Calculated properties

Calculations on Bi2TlK3S6 [C2/m, no. 12] with r2SCAN+rVV10 shifted to the HSE06 gap yield a refractive index at 589 nm (perpendicular to the ab plane) of 2.75, a refractive index at 589 nm (along a) of 3.21 and a refractive index at 589 nm (along b) of 3.24.
With r2SCAN shifted to the HSE06 gap, we obtain for V2BeO6 [C2/c, no. 15] a refractive index at 589 nm (at 4° from c) of 1.91, a refractive index at 589 nm (along b) of 1.99 and a refractive index at 589 nm (nearly perpendicular to the bc plane) of 2.06.
Calculations on C10H18CdN4O8 [C2/m, no. 12] with r2SCAN+rVV10 shifted to the HSE06 gap yield a refractive index at 589 nm (along b) of 1.52, a refractive index at 589 nm (at 25° from a) of 1.77 and a refractive index at 589 nm (at 47° from c) of 1.80.
With r2SCAN+rVV10 shifted to the HSE06 gap, we obtain for C20H14OS [P21/m, no. 11] a refractive index at 589 nm (along b) of 1.65, a refractive index at 589 nm (at 6° from c) of 2.59 and a refractive index at 589 nm (nearly perpendicular to the bc plane) of 3.87.
Calculations on Sm3ONSe2 [C2/m] with r2SCAN shifted to the HSE06 gap yield a refractive index at 589 nm (at 37° from c) of 2.56, a refractive index at 589 nm (at 45° from a) of 2.62 and a refractive index at 589 nm (along b) of 2.64.
With r2SCAN+rVV10 shifted to the HSE06 gap, we obtain for C26H32N2O13 [C2, no. 5] a refractive index at 589 nm (at 25° from a) of 1.64, a refractive index at 589 nm (along b) of 1.66 and a refractive index at 589 nm (at 52° from c) of 1.72.
With r2SCAN+rVV10 shifted to the HSE06 gap, we obtain for CsCrP2Se5S2 [C2] a refractive index at 589 nm (perpendicular to the ab plane) of 2.45, a refractive index at 589 nm (along b) of 2.67 and a refractive index at 589 nm (along a) of 2.81.
Calculations on ZnAgPS4 [Pna21, no. 33] with r2SCAN shifted to the HSE06 gap yield a refractive index at 589 nm (along a) of 2.48, a refractive index at 589 nm (along b) of 2.53 and a refractive index at 589 nm (along c) of 2.52.
With r2SCAN shifted to the HSE06 gap, we obtain for Sb2OSe2 [Cmc21] a refractive index at 589 nm (along a) of 4.90, a refractive index at 589 nm (along b) of 4.81 and a refractive index at 589 nm (along c) of 4.36.
With r2SCAN shifted to the HSE06 gap, we obtain for VAsO4 [P21/c, no. 14] a refractive index at 589 nm (at 8° from a) of 1.95, a refractive index at 589 nm (along b) of 2.02 and a refractive index at 589 nm (nearly perpendicular to the ab plane) of 2.09.
Calculations on MgCo4P8O28 [P1, no. 1] with r2SCAN+U shifted to the HSE06 gap yield a refractive index at 589 nm (at 51° from c) of 1.44, a refractive index at 589 nm (at 40° from b) of 1.83 and a refractive index at 589 nm (at 15° from a) of 2.02.
Calculations on KLiPbO3 [P21/m] with r2SCAN shifted to the HSE06 gap yield a refractive index at 589 nm (at 29° from c) of 1.89, a refractive index at 589 nm (along b) of 2.03 and a refractive index at 589 nm (at 47° from a) of 2.07.
Calculations on klebelsbergite (Sb4O10SH2) with r2SCAN shifted to the HSE06 gap yield a refractive index at 589 nm (along a) of 1.98, a refractive index at 589 nm (along b) of 2.02 and a refractive index at 589 nm (along c) of 1.93.
With r2SCAN+U shifted to the HSE06 gap, we obtain for MnTi(BO3)2 [R-3] a refractive index at 589 nm (across c) of 2.12 and a refractive index at 589 nm (along c) of 2.06.
With r2SCAN+U shifted to the HSE06 gap, we obtain for VOF [C2, no. 5] a refractive index at 589 nm (at 10° from a) of 2.27, a refractive index at 589 nm (at 10° from c) of 2.36 and a refractive index at 589 nm (along b) of 2.37.
Calculations on TiCuKSe3 [P21/m, no. 11] with r2SCAN shifted to the HSE06 gap yield a refractive index at 589 nm (at 15° from a) of 2.80, a refractive index at 589 nm (along b) of 3.36 and a refractive index at 589 nm (at 37° from c) of 3.54.
Calculations on HgAg2GeTe2Se2 [C2, no. 5] with r2SCAN+rVV10 shifted to the HSE06 gap yield a refractive index at 589 nm (at 21° from a) of 3.15, a refractive index at 589 nm (along b) of 3.18 and a refractive index at 589 nm (at 46° from c) of 3.51.
With r2SCAN shifted to the HSE06 gap, we obtain for Ag6BrF7 [R3, no. 146] a refractive index at 589 nm (across c) of 0.80 and a refractive index at 589 nm (along c) of 1.50.
Calculations on NaCuMgS2 [P2/c] with r2SCAN shifted to the HSE06 gap yield a refractive index at 589 nm (at 5° from a) of 2.13, a refractive index at 589 nm (nearly perpendicular to the ab plane) of 2.17 and a refractive index at 589 nm (along b) of 2.22.
Calculations on CeTlRbF6 [P42nm, no. 102] with r2SCAN shifted to the HSE06 gap yield a refractive index at 589 nm (across c) of 1.56 and a refractive index at 589 nm (along c) of 1.58.
Calculations on ReFeNa2O6 [R-3, no. 148] with r2SCAN+U shifted to the HSE06 gap yield a refractive index at 589 nm (across c) of 2.71 and a refractive index at 589 nm (along c) of 2.75.
With r2SCAN shifted to the HSE06 gap, we obtain for CsSbO2 [C2/c, no. 15] a refractive index at 589 nm (along b) of 1.85, a refractive index at 589 nm (nearly perpendicular to the bc plane) of 1.91 and a refractive index at 589 nm (at 6° from c) of 2.01.
Calculations on C24H28B2N16O2Sr [P-1, no. 2] with r2SCAN+rVV10 shifted to the HSE06 gap yield a refractive index at 589 nm (at 25° from a) of 1.67, a refractive index at 589 nm (at 65° from a) of 1.68 and a refractive index at 589 nm (at 35° from c) of 1.72.
Calculations on wurtzite BeSe with r2SCAN shifted to the HSE06 gap yield a refractive index at 589 nm (across c) of 2.42 and a refractive index at 589 nm (along c) of 2.45.
With r2SCAN shifted to the HSE06 gap, we obtain for LaKP2S6 [P21/c, no. 14] a refractive index at 589 nm (along b) of 2.29, a refractive index at 589 nm (at 6° from a) of 2.30 and a refractive index at 589 nm (nearly perpendicular to the ab plane) of 2.39.
With r2SCAN+rVV10 shifted to the HSE06 gap, we obtain for C16H10O4 [P21/c, no. 14] a refractive index at 589 nm (at 28° from c) of 1.90, a refractive index at 589 nm (at 53° from a) of 2.54 and a refractive index at 589 nm (along b) of 2.59.
With r2SCAN+rVV10 shifted to the HSE06 gap, we obtain for CdSrLi2Cl6 [C2/c, no. 15] a refractive index at 589 nm (nearly perpendicular to the bc plane) of 1.70, a refractive index at 589 nm (along b) of 1.70 and a refractive index at 589 nm (at 5° from c) of 1.72.
Calculations on C16H8F4N2S2 [P21/c, no. 14] with r2SCAN+rVV10 shifted to the HSE06 gap yield a refractive index at 589 nm (along b) of 1.85, a refractive index at 589 nm (at 18° from a) of 1.90 and a refractive index at 589 nm (at 16° from c) of 1.99.
Calculations on KCsIBr [R3m, no. 160] with r2SCAN+rVV10 shifted to the HSE06 gap yield a refractive index at 589 nm (across c) of 1.71 and a refractive index at 589 nm (along c) of 1.72.
With r2SCAN+rVV10 shifted to the HSE06 gap, we obtain for SnMgAg2Te4 [I-42m, no. 121] a refractive index at 589 nm (across c) of 2.79 and a refractive index at 589 nm (along c) of 3.44.
Calculations on BiLiGe2O6 [C2/c, no. 15] with r2SCAN shifted to the HSE06 gap yield a refractive index at 589 nm (nearly perpendicular to the bc plane) of 1.93, a refractive index at 589 nm (along b) of 1.96 and a refractive index at 589 nm (at 9° from c) of 1.98.
With r2SCAN+rVV10 shifted to the HSE06 gap, we obtain for C16H16FNO3 [P21] a refractive index at 589 nm (along b) of 1.69, a refractive index at 589 nm (at 44° from a) of 1.82 and a refractive index at 589 nm (at 28° from c) of 2.16.